excess helium atom in a-TaN, in one cell, at the highest saddle of the easiest endless path, with nearby atoms Ta 1.91, N 2.08, Ta 2.27 Å away, without zero-point energy by r2SCAN (remark: not checked against measurements; one hop may have a higher saddle; an unconverged hop may be higher; for H in metallic glasses such barriers are mostly above the measured ones; a learned potential made the glass) => permeation activation energy E_perm per helium atom, from the gas phase 3.57 eV, energy barrier to diffusion E_diff 2.90 eV
excess oxygen atom in a-Ti47N33O20, mean of the supercells, without zero-point correction by r2SCAN (remark: not checked against measurements; a cell of the glass isn't fully settled; the settled glass's own saddles weren't calculated, which makes the barrier unsure; one hop may have a higher saddle; an unconverged hop may be higher; exchange with the host's own atoms wasn't searched, and may be easier; for H in metallic glasses such barriers are mostly above the measured ones; a learned potential made the glass) => activation energy Q_p for permeation from gaseous triplet O2 on a per-atom basis -2.18 eV
excess oxygen atom in a-Ru50Zr50, one supercell, rate-limiting saddle of the lowest-barrier percolating path, Zr at 2.04 and 2.04 Å and Ru at 2.06 Å nearby, without ZPE by PBEsol on rescaled r2SCAN geometries (remark: not checked against measurements; for H in metallic glasses such barriers are mostly above the measured ones; a learned potential made the glass) => activation energy Q_p for permeation from gaseous triplet O2 on a per-atom basis -2.63 eV
excess chlorine atom in a-W2N, in one cell, at the highest saddle of the easiest endless path, with nearby atoms W 2.38, W 2.39, W 2.46, N 2.54, N 2.58, N 2.63, W 2.84, W 2.89, W 2.97 Å away, without zero-point energy by r2SCAN (remark: not checked against measurements; a cell of the glass isn't fully settled; the settled glass's own saddles weren't calculated, which makes the barrier unsure; an unconverged hop may be higher; for H in metallic glasses such barriers are mostly above the measured ones; a learned potential made the glass) => energy barrier to permeation per permeating atom measured from gas-phase Cl2 3.90 eV
excess carbon atom in a-W4N, in one cell, at the highest saddle of the easiest endless path, with nearby atoms W 2.01, W 2.07, W 2.24, W 2.24, W 2.54 Å away, without zero-point energy by r2SCAN (remark: not checked against measurements; a cell of the glass isn't fully settled; the settled glass's own saddles weren't calculated, which makes the barrier unsure; for H in metallic glasses such barriers are mostly above the measured ones; a learned potential made the glass) => permeation activation energy per atom relative to diamond 1.08 eV, energy barrier to diffusion E_diff 1.82 eV
an extra C atom in amorphous Ta50Si20N30, in one cell, at the highest saddle of the easiest endless path, with nearby atoms Si 1.89, Si 1.90, Ta 2.12, Ta 2.17, Ta 2.34 Å away, without zero-point energy by PBEsol on rescaled r2SCAN geometries (remark: not checked against measurements; for H in metallic glasses such barriers are mostly above the measured ones; a learned potential made the glass) => permeation activation energy per atom relative to diamond 2.17 eV
excess oxygen atom in a-W2N, one supercell, highest-energy transition state of the easiest percolating path, with W atoms at 1.96, 2.03 and 2.05 Å, ZPE not included by RPBE on rescaled r2SCAN geometries (remark: not checked against measurements; a cell of the glass isn't fully settled; the settled glass's own saddles weren't calculated, which makes the barrier unsure; one hop may have a higher saddle; for H in metallic glasses such barriers are mostly above the measured ones; a learned potential made the glass) => activation energy Q_p for permeation from gaseous triplet O2 on a per-atom basis -0.37 eV